{"formula": "magnesium tin oxide Mg₆SnO₈", "sg": "#225", "case": "+1.5% biaxial strain in the (001) plane", "xc": "HSE06 hybrid DFT", "density [g/cc]": 4.126, "average nearest-neighbor distance ⟨dNN⟩ [angstrom]": 2.077, "shortest Mg–neighbor distance in the first coordination shell [angstrom]": 2.108, "maximum first-shell Mg–neighbour separation r_max [angstrom]": 2.167, "strain perpendicular to the (001) plane [%]": -1.130}
{"formula": "TiO₂(B)", "case": "-1% uniaxial strain along [100]", "xc": "GFN1-xTB (tight binding)", "energy relative to the unstrained structure [meV atom⁻¹]": 0.562, "uniaxial normal stress (compression negative) [GPa]": -1.733}
{"formula": "lithium tantalum sulfide LiTaS₃", "sg": "#62", "xc": "rSCAN", "calculated Eg [eV]": 0.81}
{"formula": "SnTa2Te5Se", "sg": "Cm", "xc": "PET-OMat-S (machine-learned potential)", "remark": "doubtful: it includes the strain energy of another functional's geometry", "E_form [eV per atom]": -0.31}
{"formula": "cobalt nickel zinc oxide CoNiZnO₄", "sg": "#74", "case": "on the lattice of CoPdZnO4", "xc": "HSE06 hybrid DFT", "magnetic moment [μ_B/atom]": 0.14}
{"formula": "intermetallic Ti₂MoSn", "sg": "#131", "xc": "HSE06 hybrid DFT", "electronic density of states near the Fermi level (within about 0.4 eV) [states/eV per atom]": 1.021}
{"formula": "zirconium molybdenum germanide Zr₂MoGe₂", "sg": "#127", "case": "+3% biaxial strain in the (100) plane", "xc": "r2SCAN meta-GGA", "average volume per atom [Å3/atom]": 18.5}
{"formula": "NiZnAs", "sg": "Pmn21", "xc": "r2SCAN meta-GGA", "density [g/cc]": 7.537, "average nearest-neighbor distance ⟨dNN⟩ [angstrom]": 2.387, "a [angstrom]": 3.830, "b-axis lattice constant [angstrom]": 6.428, "lattice constant c [angstrom]": 7.122, "min. NN distance for Ni [angstrom]": 2.342}